Within r²SCAN, a Li₂O(511) slab in #70 (remark: perhaps lowered by a distortion) is found to have a surface energy of 0.09 J/m².